| Crystal | System | Theory | Remark | Result |
|---|---|---|---|---|
| N occupying the oxygen site in a-InGaZnO4 | at an O site originally bonded to Ga at 1.92 Å, Zn at 2.00 Å, Ga at 2.11 Å, In at 2.25 Å, Fermi level at the conduction band minimum, against ½N2 and ½O2 | DD-PBE0 | a learned potential made the glass; not checked against measurements, and a related check on crystals missed; one site in one model; includes a lasting rearrangement of the glass | formation energy (charge -1) 3.15 eV |
| Mo(PF3)5 adsorbed on the Mo/N-terminated (001) surface of β-Mo2N | - | optB88-vdW//rev-vdW-DF2 | the same calculation in rev-vdW-DF2 missed its lab check; some starts fell apart, so it may be short-lived | formation energy (against Mo(s), HF(g), PH3(g) and H2(g)) -12.60 eV |
| interstitial H near the interface of SiO2 on Si(110) | 3.0 Å into the amorphous SiO2 from interface 2, bonded to 1 O at charge +1, bonded to 1 Si at charge -1, Fermi level at the VBM of Si, against H2 molecules | r2SCAN | one site in one model; not checked against measurements | formation energy (charge +1) 0.74 eV |
| SiH3SiHSiH3 adsorbed on Si-terminated Mo3Si(110) precovered with 8.9 Si per nm² | 1.35 nm² cell | optB88-vdW//rev-vdW-DF2 | the same calculation in rev-vdW-DF2 missed its lab check on clean surfaces | formation energy (against SiH4(g) and H2(g)) -1.02 eV |
| OH* on Al-terminated D0₂₃ (tI16) ZrAl3(110) | - | RPBE//rev-vdW-DF2 | the same calculation in rev-vdW-DF2 missed its lab check | formation energy (against H2O(g) and H2(g)) -1.32 eV |
| a Ga vacancy near the interface of SiO2 on GaN(1-100) | 4.3 Å into the GaN from interface 2, at a site bonded to 4 N, Fermi level at the VBM of GaN, against α-Ga | HSE06 | one site in one model; the defect moves or rebonds away from this site; a hybrid's energy for a metal is a doubtful reference; not checked against measurements | formation energy (charge +1) 6.84 eV |
| CH3CH adsorbed on Al-terminated NiAl(100) | - | rev-vdW-DF2 | this method missed its lab check | formation energy (against CH4(g) and H2(g)) 0.79 eV |
| CF3C(O)2CHC(CF3)O(ads) on Rh(100) | - | r2SCAN+rVV10//rev-vdW-DF2 | the same calculation in rev-vdW-DF2 missed its lab check | formation energy (against H2O(g), CH4(g), HF(g) and H2(g)) 8.96 eV |
| interstitial H near the interface of Hf0.5Zr0.5O2/SiO2 on Si(001) | 0.7 Å into the amorphous SiO2 from interface 1, the upper (001) face of Si against SiO2, bonded to 2 Si at charge +1, bonded to 1 Si at charge -1, Fermi level at the VBM of Si, against H2 molecules | r2SCAN | one site in one model; its rebonding leaves an atom further out short of a bond; not checked against measurements | formation energy (charge 0) 1.23 eV |
| SiHI2 on Co/Si-terminated CoSi(100) at an initial Co adatom coverage of 20.5 × 10¹⁴ cm⁻² | slab cell with a surface area of 1.17 nm² | optB88-vdW//rev-vdW-DF2 | the same calculation in rev-vdW-DF2 missed its lab check on clean surfaces; an adsorbed state may be short-lived | formation energy (against HI(g), SiH4(g) and H2(g)) -3.82 eV; change in adsorption energy from the clean surface (positive if weaker) -0.16 eV |
| an O vacancy near the interface of orthorhombic Hf0.5Zr0.5O2(100) on amorphous Al2O3 | 5.1 Å into the amorphous Al2O3 from interface 1, at a site bonded to 3 Al, Fermi level at the VBM of orthorhombic Hf0.5Zr0.5O2, against O2 molecules | HISS | one site in one model; not checked against measurements | formation energy (charge +1) 1.91 eV; formation energy (charge 0) 7.14 eV |
| Co(CH3CH(CH3)NC(CH2)NCH(CH3)CH3) adsorbate on CoSi2(110) with mixed Co/Si termination | - | RPBE//rev-vdW-DF2 | the same calculation in rev-vdW-DF2 missed its lab check | formation energy (against Co(s), CH4(g), NH3(g) and H2(g)) 8.60 eV |
| Si on C's site near the interface of nitrided SiO2 on the polar faces of 4H-SiC | 3.1 Å into the 4H-SiC from interface 2, the C face, (000-1), of 4H-SiC against nitrided SiO2, at a site bonded to 4 Si, Fermi level at the VBM of 4H-SiC, against Si and graphite | r2SCAN | one site in one model; not converged with the cell's size; a broken-symmetry spin state; not checked against measurements | formation energy (charge +2) 3.20 eV |
| CC(O)CHC(C)O adsorbed on the Al/Cu-terminated (001) surface of η2-CuAl, indexed with b < c < a | - | r2SCAN+rVV10//rev-vdW-DF2 | the same calculation in rev-vdW-DF2 missed its lab check | formation energy (against CH4(g), H2O(g) and H2(g)) 7.75 eV |
| interstitial H near the interface of Al2O3 on cation-terminated In0.5Ga0.5As(001) | 0.4 Å into the amorphous Al2O3 from interface 1, the upper cation-terminated (001) face of In0.5Ga0.5As against Al2O3, bonded to 1 O at charge +1, bonded to 1 In at charge -1, Fermi level at the VBM of In0.5Ga0.5As, against H2 molecules | HISS | one site in one model; includes a wider rearrangement of the stack; not converged with the cell's size; not checked against measurements | formation energy (charge -1) 1.80 eV |
| V_O defect in the interface region of a-ZrO2 on a-SiO2 | 1.3 Å into a-ZrO2 from interface 2, 3 Zr neighbors (EF = E_VBM of a-ZrO2, μ set by O2 molecules) | HISS | one site in one model; the defect moves or rebonds away from this site; a nearby site is lower; a lower state of another sort isn't counted; a lower structure may be missing; not checked against measurements | formation energy (charge +2) -4.69 eV |
| an O vacancy near the interface of amorphous Al2O3 on amorphous SiO2 | 4.7 Å into the amorphous SiO2 from interface 1, at a site bonded to 2 Si, Fermi level at the VBM of amorphous Al2O3, against O2 molecules | HISS | one site in one model; its rebonding leaves an atom further out short of a bond; not checked against measurements | formation energy (charge +2) -0.07 eV |
| CH2CHC(ads) on Ir(100) | - | RPBE//rev-vdW-DF2 | the same calculation in rev-vdW-DF2 missed its lab check | formation energy (against CH4(g) and H2(g)) 3.25 eV |
| extra oxygen atom in an interstitial position near the Al2O3/SiC(0001) boundary (4H polytype) | 5.2 Å into the amorphous Al2O3 from interface 2, the C face, (000-1), of 4H-SiC against Al2O3, bonded to 2 Al at charge 0, bonded to 3 Al at charge -2, Fermi level at the VBM of 4H-SiC, against O2 molecules | r2SCAN | one site in one model; its depth differs with its charge; not checked against measurements | formation energy (charge -2) -0.02 eV |
| surface-bound CH2CHCHC on aluminum-terminated Ni2Al3(10-11) | - | optB88-vdW//rev-vdW-DF2 | the same calculation in rev-vdW-DF2 missed its lab check | formation energy (against CH4(g) and H2(g)) 3.19 eV |
| a Si vacancy near the interface of Si2N2O on Si(001) | 2.3 Å into the Si from interface 1, at a site bonded to 4 Si, Fermi level at the VBM of Si, against Si | r2SCAN | one site in one model; a nearby site is lower; a lower state of another sort isn't counted; not checked against measurements | formation energy (charge -1) 4.22 eV |
| substitutional iron (Fe_In) near the interface in an amorphous HfO2-on-In3GaZn2O8 stack, both layers amorphous | 0.7 Å into the amorphous In3GaZn2O8 from interface 2, at a site bonded to 6 O, Fermi level at the VBM of amorphous In3GaZn2O8, against bcc Fe and tetragonal In | HSE06 | one site in one model; includes a wider rearrangement of the stack; a hybrid's energy for a metal is a doubtful reference; not checked against measurements | formation energy (charge +1) -1.02 eV |
| In interstitial near the amorphous HfO2/amorphous InGaZn4O7 interface | 1.6 Å into the amorphous InGaZn4O7 from interface 1, bonded to 5 O at charge +3, Fermi level at the VBM of amorphous InGaZn4O7, against tetragonal In | HISS | one site in one model; includes a wider rearrangement of the stack; not converged with the cell's size; a hybrid's energy for a metal is a doubtful reference; not checked against measurements | formation energy (charge +3) -9.02 eV |
| Hf(HCl)Cp(NH) adsorbed on Hf/N-terminated HfN(100) | - | optB88-vdW//rev-vdW-DF2 | the same calculation in rev-vdW-DF2 missed its lab check; some starts fell apart, so it may be short-lived | formation energy (against Hf(s), CH4(g), HCl(g), NH3(g) and H2(g)) 3.09 eV |
| COOH adsorbed on F-precovered Mo(321) with 10.8 F atoms per nm² | slab cell with a surface area of 1.11 nm² | optB88-vdW//rev-vdW-DF2 | the same calculation in rev-vdW-DF2 missed its lab check on clean surfaces; the layer rearranges into a higher form than its reference, and a lower one may exist | formation energy (against H2O(g), CH4(g) and H2(g)) 1.50 eV; change in adsorption energy from the clean surface (positive if weaker) 1.19 eV |
| Si-terminated TiSi(210) slab with CCHCHCHC adsorbed (bulk axes b < c < a) | - | optB88-vdW//rev-vdW-DF2 | the same calculation in rev-vdW-DF2 missed its lab check | formation energy (against CH4(g) and H2(g)) 5.87 eV |
| Si on Al's site near the interface of amorphous Al2O3 on amorphous InGaZn4O7 | 0.5 Å into the amorphous Al2O3 from interface 1, at a site bonded to 5 O, Fermi level at the VBM of amorphous InGaZn4O7, against Si and fcc Al | r2SCAN | one site in one model; not checked against measurements | formation energy (charge +1) -0.37 eV |
| Ga_Si defect near the interface of Si3N4 with the polar faces of Al0.25Ga0.75N | 5.6 Å into the amorphous Si3N4 from interface 1, the metal face, (0001), of Al0.25Ga0.75N against Si3N4, at a site bonded to 4 N, Fermi level at the VBM of Al0.25Ga0.75N, against α-Ga and Si | HISS | one site in one model; a hybrid's energy for a metal is a doubtful reference; not checked against measurements | formation energy (charge 0) 1.66 eV; formation energy (charge -1) 3.79 eV |
| interstitial O near the interface of amorphous Al2O3 on amorphous In3GaZn2O8 | 2.5 Å into the amorphous In3GaZn2O8 from interface 2, bonded to 1 Ga + 2 In + 1 Zn at charge +1, bonded to 3 In + 1 Zn at charge -2, Fermi level at the VBM of amorphous In3GaZn2O8, against O2 molecules | HISS | one site in one model; not converged with the cell's size; not checked against measurements | formation energy (charge -1) 4.11 eV |
| Hf on the Si site near the interface of HfO2 on Si(001) | 8.1 Å into the Si from interface 2, the lower (001) face of Si against HfO2, at a site bonded to 4 Si, Fermi level at the VBM of Si, against hcp Hf and Si | r2SCAN | one site in one model; includes a wider rearrangement of the stack; its depth differs with its charge; not checked against measurements | formation energy (charge +2) 2.92 eV; formation energy (charge +1) 2.84 eV |
| a-In-Zn-O (In:Zn = 1:1) containing an Cl_i defect | at a site where it relaxes in charge state -1 to a chloride ion with Cl–Zn bond lengths of 2.36, 2.51 and 2.69 Å, Fermi level at the CBM, relative to ½Cl2 | HSE06 (relaxed in HSE06) | a learned potential made the glass; not checked against measurements; one site in one model | formation energy (charge -1) -0.61 eV |
| SiCl2N(CH3)2/MoSi2(110) (tetragonal phase, Mo/Si-terminated) | - | rev-vdW-DF2 | this method missed its lab check; some starts fell apart, so it may be short-lived | formation energy (against CH4(g), NH3(g), SiH4(g), HCl(g) and H2(g)) -2.05 eV |